At the r2SCAN+rVV10 level, polar orthorhombic Hf0.5Zr0.5O2 (space group 29) with a cation-site Ti fraction of 6.25% (biaxially strained (+3%) (111) film, one Hf15Zr15Ti2O64 special quasi-random supercell, monodomain state, direction 1 the long axis and direction 3 the polar axis, with P measured from fluorite) (remark: not checked against measurements; linear only in small strains) shows a piezoelectric constant e31 of -8.37 C/m², a piezoelectric constant e32 of -6.23 C/m², a piezoelectric constant e15 of -0.63 C/m² and a piezoelectric constant e24 of 0.69 C/m².

According to ωB97M-V/SMD//B3LYP-D4, the aqueous cleavage of the Ge-Cl bond of Ge(OH)3-Cl by H2O2 (keeping its O-O bond) (3 added explicit waters, c(etchant) = 1 mol/L, along the associative path) (remark: this method missed its lab check) has a gas-phase electronic part of the Gibbs energy barrier at 25 °C of -71.7 kJ/mol, a continuum solvation part of the Gibbs energy barrier at 25 °C of 54.5 kJ/mol, a zero-point part of the Gibbs energy barrier at 25 °C of 9.7 kJ/mol, a thermal enthalpy part of the Gibbs energy barrier at 25 °C of -6.1 kJ/mol and an entropic (-TΔS) part of the Gibbs energy barrier at 25 °C of 64.9 kJ/mol.

At the RPBE + harmonic transition-state theory on rescaled rev-vdW-DF2 geometries and vibrations level, F diffusion away from the bulk at the Si-terminated Mo3Si(110) surface (1.5 F atoms/nm², from the lowest-energy site at a depth of 2.15–4.3 Å to the lowest-energy site within 2.15 Å below the surface) (remark: not checked against measurements) shows a log10 of the rate constant in s⁻¹ (200 °C) of 7.9, a log10 of the rate constant in s⁻¹ (300 °C) of 8.8 and a log10 of the rate constant in s⁻¹ (400 °C) of 9.4.

According to rev-vdW-DF2//r2SCAN+rVV10, the reaction Mg(OCH3)* + CH3OH(g) → Mg(OCH3)2* + H* (on O) at a top Mg atom (originally bonded to 5 O) on MgO(100) at zero adsorbate coverage (periodic surface cell, 1.41 nm² in area) (remark: not checked against measurements; a state may be metastable) has a reaction energy of the ligand's uptake of -1.36 eV.

At the HSE06 on r2SCAN geometries level, an In atom (bonded to 5 O; 3.97 Å from the defect) at an O vacancy holding one H (charge +1; as H on metal; the missing O was bonded to 3 In; nearest metals In at 2.1 Å, In at 2.3 Å, In at 2.6 Å, In at 2.9 Å and In at 3.3 Å) in amorphous In-Ga-Zn-O (In:Ga:Zn = 5:1:6) (remark: such values missed their lab check, which had only other elements; a learned potential made the glass) shows a quadrupole coupling C_Q of ¹¹⁵In of 168 MHz.

At the PBE0-D3(BJ)//ωB97X-D3(BJ) level, the gas-phase dissociative ionization e⁻ + Al(OEt) → Al + OEt⁺ (rearranged) + 2 e⁻ (remark: not checked against measurements) shows a thermochemical threshold energy at 0 K of 11.17 eV.

According to r2SCAN-D4//ωB97X-D3(BJ), gaseous HfCl3(NMe2) (name: trichloro(dimethylamido)hafnium) (remark: not checked against measurements) has a vertical ionization energy of 8.84 eV, an adiabatic ionization energy of 8.34 eV, an adiabatic electron affinity of 0.62 eV and an anion vertical detachment energy of 1.68 eV.

According to DLPNO-CCSD(T)/CBS//B3LYP-D4 plus ωB97M-V/SMD solvation, the aqueous reaction H2O + H16Si10 (SMILES [SiH2]1[SiH]2[SiH2][SiH]3[SiH2][SiH]1[SiH2][SiH]([SiH2]2)[SiH2]3) → H16OSi10 (SMILES O[SiH]1[SiH]2[SiH2][SiH]3[SiH2][SiH]([SiH2]2)[SiH2][SiH]1[SiH2]3) + H2 (non-ionized species at 1 mol·L⁻¹ in pure water, solvent not modeled explicitly) (remark: checked against only a few measurements) has a Gibbs energy of reaction at 25 °C of -41.1 kJ/mol.